formula & symmetry & system & method & remark & result \\
\hline
bare Ag(111) & - & ordered monolayer of the carboxylic acid C12H24O2 (R-COOH → RCOO* + ½ H2, R = undecyl), 4.63 molecules per nm², 1 per cell & rev-vdW-DF2 & - & number of tail bonds in the gauche conformation 0 per cell; average number of bonds between adsorbate and surface, Nb 3 per molecule; mean bond length between adsorbate O and surface Ag 2.34 angstrom \\
amorphous Ga-Zn oxide (Ga:Zn = 5:1) & - & O atom (bonded to 2 Ga and 1 Zn; 3.12 Å from the defect) at interstitial H (charge -1; as a hydroxyl; nearest metals Ga at 2.5 Å, Zn at 2.5 Å, Ga at 2.6 Å, Ga at 2.7 Å and Ga at 2.9 Å) & r²SCAN & such values missed their lab check; a learned potential made the glass; metals trap two of the electrons & nuclear quadrupole coupling constant C_Q of ¹⁷O 6.11 MHz; EFG asymmetry parameter η 0.10 \\
hexagonal La2O3 & P-3m1 & pair made of a Hf-for-La substitution and H at an interstitial site, charge 0, on the O site with 4 La at 2.37 to 2.45 Å, atom: O with 4 La at 2.31 to 2.59 Å and 3 O at 2.86 to 2.87 Å, part of the defect & r2SCAN ΔSCF & such values missed their lab check & O 1s BE shift referenced to the mean over O sites in the pristine host -0.17 eV; initial-state component of the O 1s XPS chemical shift, referenced to the mean of all oxygen sites in the defect-free crystal -0.32 eV; ΔEB(O 1s) due to final-state effects (vs. site-averaged O in the pristine host) 0.15 eV \\
I-covered Ge(100) at 7.8 I atoms/nm², starting from the clean p(2×2) buckled-dimer surface & - & lateral cell area of 1.28 nm² & HSE06//r2SCAN+rVV10 & a rebuilt layer, which a real surface needn't reach; r2SCAN+rVV10 missed its lab check on level shifts & valence-band maximum (VBM) of the upper half-slab on the absolute vacuum scale -5.95 eV; E_LUMO − E_vac for the upper half of the slab -4.72 eV \\
short-circuited RuO2(100)/Hf0.5Zr0.5O2(001)/RuO2(100) capacitor with a polar Pca2_1 film and O-terminated electrodes & - & 8 cation planes thick, ordered alloy, rutile RuO2 strained to fit the film, abrupt single-domain model, polarization counted from cubic fluorite, with 1 O added for each outermost cation at its top interface & r2SCAN+rVV10 & not checked against measurements; an energy is sensitive to spin & ΔE (Pup state minus P_down state) -0.85 J/m^2 \\
HfO2(-111) (monoclinic, clean surface) & - & one impact of a neutral 25 eV Br atom, along the surface normal, aiming point 0.1 Å from the uppermost Hf atom, trajectory missing O at the top by 1.69 Å and Hf 0.9 Å below the top by 0.10 Å, 0 K slab, at the instant of maximum force on the projectile & RPBE on r2SCAN geometries & not checked against measurements; one trajectory, not a mean & E_pot − E_pot(slab at rest, projectile at ∞) 18.53 eV \\
bare molybdenum (110) substrate & - & band of the C-H stretch of CH3 bonded to Mo and Si (the higher in wavenumber of 2 such; 2 modes per cell) at the reacting site after the step SiMe3(NMe2) → SiMe3* + NMe2*, lateral cell size 1.1 nm² & PBEsol & such values missed their lab check in r2SCAN+rVV10; the product may have lower forms & intensity-weighted band center in the harmonic approximation 2958 cm-1 \\
3C-SiC & F-43m & Zn on Si's site, 3C polytype, charge +1, spin 3/2, about Td symmetry, nucleus: C with 4 Si at 1.89 Å, 2.95 Å from the atom with the most spin, mean of 12 alike & HSE06 & - & ¹³C hyperfine A-tensor eigenvalue closest to zero 1.24 MHz; middle principal component of the carbon-13 HFC tensor (ordered by magnitude) 1.33 MHz; ¹³C hyperfine tensor eigenvalue with the largest absolute value 7.08 MHz; core-polarization correction to the ¹³C Fermi-contact hyperfine coupling -2.09 MHz \\
Ta2C & P-3m1 & rhenium impurity atoms dissolved, rich limits from the elemental reference phases or the onset of spontaneous vacancy formation, neglecting secondary compound phases & RPBE on r2SCAN geometries & not checked against measurements & activation energy for interstitial diffusion at equilibrium under Ta-rich conditions, referenced to the most stable site 8.55 eV; activation energy for interstitial diffusion at equilibrium under C-rich conditions, referenced to the most stable site 9.55 eV \\
P-4m2 phase of GaAlAs2 in which beryllium substitutes for 12.5% of the gallium atoms (1.4×10²¹ dopants per cm³) & - & chemically ordered alloy, periodic neutral impurities, r2SCAN lattice of the undoped host, spin-orbit coupling neglected & TASK on r2SCAN geometries & not checked against measurements & doping-induced valence band edge shift (aligned at the host cores) 0.112 eV; band-unfolding weight of the VBM state 99 %; Be-projected weight of the valence-band edge 1.0 %; doping-induced conduction band edge shift (aligned at the host cores) 0.185 eV; spectral weight retained by the conduction band edge 95 %; fraction of the conduction band edge state on beryllium 1.7 % \\
MoSi2 & I4/mmm & unsupported (101) film with a thickness of 1.19 nm, made, atomic layers: 12, termination: Si on Mo (both surfaces), as-cut outer layer spacing: 0.99 Å, adsorbate: O (ordered, top surface), coverage: 7.4 atoms/nm² & RPBE on rescaled r2SCAN geometries & not checked against measurements & adsorption energy per O atom relative to ½ O2 (negative = bound, no ZPE) -2.88 eV \\
amorphous In-Ga-Zn oxide (In:Ga:Zn = 10:1:1) & - & O atom (bonded to 4 In; 3.27 Å from the defect) at interstitial H (charge -1; as a hydroxyl; nearest metals Ga at 2.7 Å, Zn at 2.7 Å, In at 2.8 Å, In at 3.0 Å and In at 3.2 Å) & r²SCAN & such values missed their lab check; a learned potential made the glass; it may ionize in a larger cell; metals trap two of the electrons, and in HSE06 such forms are almost never as stable as charge +1; includes a lasting rearrangement of the glass & nuclear quadrupole coupling constant C_Q of ¹⁷O 2.53 MHz; EFG asymmetry parameter η 0.52 \\
gas-phase oxidative addition WCp2 + HF → WHCp2F & - & - & r2SCAN-D4//ωB97X-D3(BJ) & the same calculation in ωB97M-V missed its lab check on transition metals' reaction enthalpies; strong spin-orbit coupling is left out & heat of reaction ΔH at 298 K -200.0 kJ mol⁻¹ \\
zero-bias MIM junction of FE ZrO2(001) (Pca2_1) with Hf(0001) on both sides & - & 8 cation planes thick, hcp Hf strained to fit the film, abrupt single-domain model, polarization counted from cubic fluorite, at the interface that the polarization points toward & r2SCAN+rVV10 & not checked against measurements; the film reconstructed here & interlayer spacing between the last cation layer of the film and the first electrode layer 2.74 angstrom; buckling of the first electrode layer 0.57 angstrom; areal charge density σ of the nearer electrode half from Bader analysis 5.09 e/nm²; average atoms-in-molecules (AIM) charge q(O) of the film's outermost oxygen -1.41 e; maximum height of the film's O atoms above its outermost cation plane 1.57 angstrom \\
amorphous In-Zn oxide (In:Zn = 2:1) & - & In atom (with a share of the trapped electrons; neighbours O at 2.13, 2.15, 2.25 and 2.25 Å; nearest metal In at 2.81 Å; 1.94 Å from the defect) at an O vacancy holding one H (charge -1; as H on metal; the missing O was bonded to 3 In and 1 Zn; nearest metals In at 1.9 Å, In at 2.1 Å, In at 2.6 Å, Zn at 2.7 Å and In at 2.9 Å) & r²SCAN & a learned potential made the glass; it may ionize in a larger cell; metals trap two of the electrons, and in HSE06 such forms are almost never as stable as charge +1 & gain ΔNs in sphere-integrated s-state occupation, referenced to the same atom in the defect-free system 0.10 \\
alpha-Al2O3 & - & Ta-for-Al substitution, total spin moment of 1 μB in the -3 charge state and 0 μB in the -4 charge state, with a metastable structure in the -3 charge state & HSE06 & one charge is never the lowest (negative U); an unsure charge correction; such values missed their lab check & spectral width of the emission at T = 0 K (h⁺ capture, initial q = -4) 0.64 eV \\
C-on-Si substitution near the SiO2/4H-SiC interface in polar-face model 3 & - & 4H-SiC(000-1)/SiO2, C face, interface 2, 1.6 Å inside the SiC, site coordination 4 C & r²SCAN & one site in one model; one charge is only metastable; includes a wider rearrangement of the stack; the same calculation in HSE06 missed its lab check & thermodynamic charge-state transition energy (0/-2) measured from the valence band top of 4H-SiC 2.83 eV \\
reactant complex of the gas-phase oxygen transfer Ru(CH3)Cp(CO) + N2O → RuO(CH3)Cp(CO) + N2 & - & singlet state & ωB97X-D3(BJ) & - & N–O distance (bond broken in the reaction) 1.19 angstrom; Mayer bond order (MBO) of the N–O bond cleaved during the reaction 1.45; Ru-O bond distance (bond that forms during the reaction) 2.32 angstrom; Mayer bond order (MBO) of the Ru–O bond created during the reaction 0.19 \\
reaction HfH(NH2)(Cp)* → HfH(Cp)* + NH2* on Hf/N-terminated HfN(100) & - & - & rev-vdW-DF2 & this method puts whole depositions too far uphill & ΔEr (each adsorbed species calculated separately) 0.96 eV \\
B1 MgO & - & pair made of a Li-for-Mg substitution and an O vacancy, charge 0, spin 1/2, about C4v symmetry, nucleus: Mg with 5 O at 2.04 to 2.12 Å, 3.12 Å from the atom with the most spin, mean of 4 alike & DD-PBE0 on HSE06 geometries & - & ²⁵Mg quadrupolar coupling constant CQ 6.73 MHz; N↑ − N↓ in the atom's Voronoi cell 0.131 electrons \\
Hf0.5Zr0.5O2:Ba,W (6.25 and 6.25 cat%, respectively) in the monoclinic P21/c phase & - & zero pressure, one Hf14Zr14Ba2W2O64 SQS & r2SCAN+rVV10 & - & ρ 7.817 g/cm^3; effective IR-active phonon frequency 296 cm-1 \\
polar orthorhombic (Pca21) Hf0.5Zr0.5O2 with Y on 6.25% of the cation sites and P on 6.25% of the cation sites & - & zero pressure, one Hf14Zr14Y2P2O64 SQS & LDA & not checked against measurements & K_VRH 195 GPa; arithmetic mean of the Voigt and Reuss shear moduli 88 GPa \\
amorphous In-Zn mixed oxide with a molar In-to-Zn ratio of 5:1 & - & O atom (neighbours In at 2.16 Å (which has 5 O), In at 2.21 Å (6 O), In at 2.27 Å (6 O), In at 2.29 Å (6 O)), quenched structure 4, no defects & r²SCAN & not checked against measurements; a learned potential made the glass & O 1s binding energy shift without final-state effects, relative to the O average in the defect-free film 0.10 eV \\
amorphous HfO2 on monolayer WSe2 & - & O atom (bonded to 1 H at 0.99 Å and 3 Hf at 2.23 to 2.52 Å; bonded to the added H; 6.7 Å into the amorphous HfO2 from the interface) at interstitial H (charge +1; 6.7 Å into the amorphous HfO2 from the interface) in a stack & HSE06 ΔSCF on HSE06+D3(BJ) geometries & atoms' shifts narrowly missed their lab check; one small model of the interface; includes a wider rearrangement of the stack & O 1s chemical shift relative to the same atom in the absence of the defect 1.56 eV \\
unsupported 6-cation-layer Hf0.5Zr0.5O2 (100) slab cleaved from the antipolar Pbca phase & - & hkl for a 10.0 × 5.2 × 5.1 Å cell, Hf/Zr planes alternating, +2 O (peroxide) per face per 27 Å² & one-shot HSE06 on r2SCAN+rVV10 orbitals and geometries & this method missed its lab check; the k-mesh can miss a band edge & depth of the bulk valence band maximum below the average of the two surface vacuum levels 10.32 eV \\
reactant complex of the gas-phase ligand exchange NbCp(CO)4 + AlCl3 → NbCl(CO)4 + AlCpCl2 & - & singlet state & ωB97X-D3(BJ) & - & Al-C bond distance (bond that forms during the reaction) 4.23 angstrom; Mayer bond order (MBO) of the Al–C bond created during the reaction 0.00 \\
initially adsorbate-free monoclinic ZrO2(001) (restructured, HBr uptake of 5.6 molecules nm⁻²) & - & lateral cell area of 1.07 nm² & r2SCAN+rVV10 & a rebuilt layer, which a real surface needn't reach; from a provisional projection & arithmetic mean of the H-O ICOHP over added H atoms bonded to 1 O -9.02 eV; ICOBI-derived mean bond order of H–O bonds formed by added H having 1 O in the first coordination shell 0.74 \\
β-Si3N4(0001) with 6.0 NH2 and 6.0 NH per nm² & - & band of the Mo-N stretch of N bonded to Mo and Si (mixed with the twist of NH2 bonded to two Si; Si-N stretch of N bonded to Mo and Si; one mode per cell) at the reacting site after the step N-MoF5* + N2H4 → N-MoF4(NHNH2)* + HF (earlier: MoF6 binds at N-H and loses F as HF; one surface proton had also moved), 1.5 nm² cell & PBEsol & not checked against measurements; the product may have lower forms; rough, from few k-points & IR intensity per cell summed over both in-plane directions 120 km/mol \\
ScAl3 & Pm-3m & L1_2 phase, under uniaxial tensile stress along [210] & RPBE & - & tensile stress (true) at 15% extension 9.74 GPa; tensile stress (true) at 17.5% extension 10.0 GPa; tensile stress (true) at 18.8% extension 9.94 GPa; tensile stress (true) at 20% extension 9.24 GPa \\
tetragonal SrTiO3(001) with a SrO top layer, originally bare, after O-to-Br substitution of 2.5 O per nm² at 2 Br per replaced O & - & removal of one surface atom as SrBr2(g), lateral cell area of 1.21 nm² & rev-vdW-DF2//r2SCAN+rVV10 & not checked against measurements; a rebuilt layer, which a real surface needn't reach; an upper bound & energy of removal at the most favourable site found, using surface ligands where any are needed 3.39 eV \\
vanadium interstitial in amorphous Ta50N32O18 & - & starting positions at the largest voids, after relaxation, mean over sites & RPBE on r2SCAN geometries & the same calculation in r2SCAN missed its lab check; a learned potential made the glass; an estimate, as the glass settled further at some sites; other atoms move most in some hops; some hops don't start from their lowest state; single hops understate the barrier to diffusion & dissolution energy at the saddle point of the lowest-barrier hop, relative to bulk V 1.35 eV \\
bilayer of GaSe-type GaInS2 (S-In-Ga-S from the bottom) on ZrS2 sliding from AbC AccA to AbC BaaB stacking & - & site order bottom to top, uppercase = anion, coherently strained layers & HSE06-D3(BJ) on r2SCAN+rVV10 geometries & not checked against measurements & change in the electrostatic potential rise from the vacuum below to the vacuum above -13.5 mV; switchable 2D polarization (half the absolute change in out-of-plane dipole moment per unit area) 0.060 pC/m \\